Simulation summary

Within PBEsol on r2SCAN geometries, Al on Hf's site (2.4 Å into the amorphous HfO2 from the electrode's outer plane; nearest its centre are Al at 0.0 Å, O at 1.8 Å and O at 1.9 Å) in a stack of junction of amorphous HfO2 and amorphous SiO2 between TiN(001) slabs with its oxygen content raised by 1.7 atoms per square nanometer (remark: atoms' shifts narrowly missed their lab check; one small model of the interface; includes a wider rearrangement of the stack) is found to have a defect-induced initial-state O 1s core-level shift for one atom 1.8 Å from the defect center of -0.26 eV, a defect-induced ΔEB(O 1s) (initial state, one atom 1.9 Å from the defect center, lower of 2 distinct values there) of -0.32 eV, a defect-induced O 1s core-level binding energy shift (initial-state approximation, mean of 2 atoms at 1.9 Å from the defect centre, higher-valued of 2 groups there) of -0.18 eV, a defect-induced initial-state O 1s core-level shift for one atom 2.1 Å from the defect center of -0.06 eV, a defect-induced initial-state N 1s core-level shift for one atom 2.4 Å from the defect center of -0.14 eV and an initial-state ΔBE(Hf 4f) due to the defect (avg. of 2 atoms, lower ΔBE of 2 site types 3.1 Å from defect center) of -0.15 eV. Within PBEsol on HSE06 geometries, an O vacancy (charge 0; 5.7 Å into the orthorhombic Hf0.5Zr0.5O2 from the interface; nearest its centre are Hf at 2.0 Å, Zr at 2.1 Å and Hf at 2.1 Å) in a stack of (100)-oriented orthorhombic Hf0.5Zr0.5O2 on amorphous SiO2 (remark: atoms' shifts narrowly missed their lab check; one small model of the interface; the alloy is an ordered stand-in) is found to have a defect-induced initial-state O 1s core-level shift for one atom 3.4 Å from the defect center of 0.00 eV, a defect-induced initial-state Zr 3d core-level shift for one atom 3.5 Å from the defect center of -0.06 eV and a defect-induced initial-state O 1s core-level shift for one atom 3.6 Å from the defect center of 0.01 eV. Within PBEsol on HSE06 geometries, interstitial C (charge 0; 2.2 Å into the amorphous SiO2 from the interface at the C face (000-1) of 4H-SiC; nearest its centre are C at 0.0 Å, O at 1.2 Å and Si at 1.9 Å) in a stack of SiO2 on the (0001) and (000-1) surfaces of 4H-SiC (remark: atoms' shifts narrowly missed their lab check; one small model of the interface; atoms move off their sites) is found to have a defect-induced initial-state O 1s binding-energy shift for one atom 3.0 Å from the defect center (higher-valued of 2 site types at that distance) of 0.10 eV, a defect-induced initial-state Si 2p core-level shift for one atom 3.1 Å from the defect center of 0.08 eV, a defect-induced initial-state O 1s core-level shift for one atom 3.2 Å from the defect center of -0.07 eV, a defect-induced initial-state C 1s core-level shift for one atom 3.2 Å from the defect center of 0.10 eV, a defect-induced initial-state C 1s core-level shift for one atom 3.3 Å from the defect center of 0.13 eV and a defect-induced initial-state O 1s core-level shift for one atom 3.4 Å from the defect center of 0.10 eV. Within PBEsol on HSE06+D3(BJ) geometries, an O dangling bond (backed by two Hf) (charge -1; 1.2 Å into the amorphous HfO2 from the interface; nearest its centre are O at 0.0 Å, Hf at 1.9 Å and Hf at 2.0 Å) in a stack of a-HfO2 on monolayer WS2 (remark: atoms' shifts narrowly missed their lab check; one small model of the interface) is found to have a defect-induced initial-state O 1s core-level shift for one atom 3.8 Å from the defect center of -0.37 eV, a defect-induced initial-state O 1s core-level shift for one atom 3.9 Å from the defect center of -0.14 eV and a defect-induced initial-state Hf 4f core-level shift for one atom 4.0 Å from the defect center of -0.19 eV.